Simulation summary

InGa6P3Sb4 (space group Cm), neutral gallium-on-antimony antisite (Ga_Sb) (site 3 of 4), supercell size: 42 atoms, reference: pure elements / PBEsol+D3 (remark: doubtful: it includes the strain energy of another functional's geometry) / formation energy 1.01 eV
MgZn2S3 (space group Cm), indium-on-zinc substitution (In_Zn), 1 in every 10 substituted / r²SCAN / net spin moment of the cell 0.999 μB / largest spin moment on one atom 0.250 μB
SrCa2Zn3 (space group P4/mmm), (110) surface, 7.8 Å film / GGA-PBEsol / density of states within about 0.2 eV of the Fermi level 0.874 states/eV per atom
SrPdNiZn(11-20) (space group R3m), 6.4 Å thick film / HSE (remark: doubtful: it includes the strain energy of another functional's geometry) / surface energy 0.99 J/m2